First-principles data

When Cu1 Nd1 Se3 Sr1 (Cmcm, No. 63) is calculated with HSE06 (remark: 4f levels left out), the calculated smallest direct band-gap energy Eg,dir is 2.04 eV.
When Cm2SiI2 (P-3m1, No. 164) is calculated with HSE06, the calculated E_gap is 0.00 eV.
We ran r2SCAN on In8 Ni3 Pd2 (Cmmm, No. 65) and found that its number of electrons in occupied 3d states per Ni atom is 9.0, its occupied Ni 3d band centre relative to EF is -1.78 eV, its number of electrons in occupied 4d states per Pd atom is 9.3, its occupied Pd 4d band centre relative to EF is -3.60 eV, its number of electrons in occupied 5s states per In atom is 1.1 and its occupied In 5s band centre relative to EF is -6.10 eV.
We ran r2SCAN+U on Cr1 Cu1 O6 Ta1 (P42nm, No. 102) and found that its electron DOS effective mass is 0.49 m₀, its Nc at 300 K is 8.6e+18 per cm³, its gap to the next-higher conduction band in the same spin channel is 0.10 eV, its energy separation to the opposite-spin conduction band minimum is 1.94 eV, its effective mass of holes is 2.5 m₀ and its hole DOS effective mass is 3.2 m₀.
When Ag1 Cl1 I1 (C2/m, No. 12) is calculated with r2SCAN+rVV10, the 4d-projected local density of states at the Fermi level per eV per silver atom is 0.10, the 5p-projected local density of states at the Fermi level per eV per iodine atom is 0.26 and the 3p-projected local density of states at the Fermi level per eV per chlorine atom is 0.098.
We ran r2SCAN on Al4 Ba2 Ge3 In1 (P-4m2, No. 115) and found that its compression modulus is 53 GPa.
When Rh1 Si3 Tb2 (P63/mmc, No. 194) is calculated with r2SCAN, the compression modulus is 113 GPa.
We ran r2SCAN on Mn1 Pd12 Sc3 (P4/mmm, No. 123) and found that its average Bader volume of Sc is 9.8 Å3, its average Bader volume of Mn is 11.1 Å3 and its average Bader volume of Pd is 17.3 Å3.